Calculated properties

Within GGA-PBEsol, a (001) film of ZrGeO4 (about 11 Å thick, with Se for the outermost O) is found to have an electron affinity of 4.62 eV. Within PBE+D3(BJ), a nanosheet of InGaSSe (R3m) (1L) is found to have an IP of 5.79 eV. Within GGA-PBEsol, Cd$_2$AsCl (R3m) is found to have a bulk modulus of 33 GPa. Within GGA-PBEsol, SrYTiB2O7 (R3) is found to have a density of 2.958 g/cm3, an avg. NN distance r$_{NN}$ of 1.603 Å, a cell length a of 5.146 Å, a lattice constant c of 26.29 Å, an average distance from Ti to its 4 nearest neighbors of 1.912 Å and an average distance from Y to its 4 nearest neighbors of 2.138 Å. The (100) facet of Sc$_5$InN$_6$ (scandium indium nitride) (C2/m) (slab thickness = 6.8 Å) was studied in BLYP (remark: doubtful: it includes the strain energy of another functional's geometry), where its surface energy per unit area equals 0.95 J m-2. Within GGA-PBE, a Ga atom occupying a Zn lattice site in Lu-Ni-Zn-In compound LuNiZnIn (F$\bar{4}$3m) (site fraction 1/8) is found to have a near-Fermi-level density of states (DOS, window half-width ≈ 0.4 eV) of 0.405 states/eV per atom. the Ti-W-Al compound TiWAl$_6$ (P4/mmm) was studied in GGA-PBEsol, where its near-Fermi-level density of states (DOS, window half-width ≈ 0.4 eV) equals 0.351 states/eV per atom. Within r²SCAN+D3(BJ), the (100) facet of silicon carbide (SiC) (C2/m) (slab thickness = 14.9 Å) is found to have a calculated E$_g$^dir of 1.022 eV. In the lab, bulk SiC (cubic, F-43m) shows a smallest direct gap of 6.0 eV (300 K). Within PET-OMat-S+D3(BJ) (machine-learned potential), the neutral Al self-interstitial in GaAl$_5$Sb$_6$ (gallium aluminum antimonide) (P3m1) (48-atom supercell, elemental reference states) is found to have a formation energy of 1.23 eV. InGaAlSb2As (C2) was studied in MACE-MPA-0 (machine-learned potential), where its formation energy from the elements equals -0.19 eV/atom. Within GGA-PBE, Ga$_4$PN$_3$ (P$\bar{4}$3m) is found to have a density of 5.281 g/cm3, an avg. NN distance r$_{NN}$ of 2.057 Å, an average distance from N to its 4 nearest neighbors of 2.032 Å and an average distance from P to its 4 nearest neighbors of 2.237 Å. Within GGA-PBE, the Pt-Fe compound PtFe (R$\bar{3}$m) is found to have a calculated bandgap energy of 0.00 eV. Experiment gives PtFe (P4/mmm) a band gap of 0 eV (metallic, no gap). The (010) facet of ZnSiS$_3$ (Cc) (slab thickness = 22.2 Å) was studied in GGA-PBEsol, where its surface energy per unit area equals 0.51 J m-2. Within PBE+D3(BJ), a sheet of CdZnCl4 (C2/m) (2 layers) is found to have an IP of 7.82 eV. Within WC, the (11-20) surface of Al3SbAs2 (P3m1) (6.3 Å film) (remark: doubtful: the gap is so narrow that the bands may be crossed or inverted) is found to have a calculated bandgap energy of 0.14 eV. Within GGA-PBE, a neutral Y-site vacancy in YSc$_2$InN$_4$ (yttrium scandium indium nitride) (R3m) (32-atom supercell) (remark: doubtful) is found to have a total spin magnetic moment of the cell of 0.003 μB and a maximum site-projected spin moment of 0.001 μB. Within GGA-PBEsol, the (11$\bar{2}$0) facet of SnPb$_2$SeTe$_2$ (P$\bar{3}$m1) (slab thickness = 8.9 Å) is found to have an electron affinity of 3.96 eV. The (010) surface of ZrS2 (P21/c) (9.5 Å film) was studied in GGA-PBEsol, where its surface energy per unit area equals 1.06 J m-2. Within r²SCAN+D3(BJ), the (010) surface of GeSn2N4 (P21/m) (8.3 Å film) is found to have an electron affinity of 5.48 eV. A neutral Si-on-C antisite in CSi3 (P-4m2) (32-atom cell) was studied in GGA-PBEsol, where its near-Fermi-level density of states (DOS, window half-width ≈ 0.4 eV) equals 0.131 states/eV per atom. SnGeSeTe (R3m) was studied in r²SCAN (remark: doubtful: the gap is so narrow that the bands may be inverted), where its directionally averaged hole effective mass (harmonic mean) equals 0.074 m_0. MnBiSbTe$_4$ (R3m) was studied in MACE-MPA-0 (machine-learned potential) (remark: doubtful: it includes the strain energy of another functional's geometry), where its formation energy from the elements equals -0.17 eV/atom. Within r²SCAN, ordered In$_{0.5}$Al$_{0.5}$Sb (P$\bar{4}$m2) is found to have a V/N of 32.2 Å^3/atom. In$_3$AlGa$_2$N$_6$ (indium aluminum gallium nitride) (P31m) was studied in HSEsol, where its calculated bandgap energy equals 1.64 eV.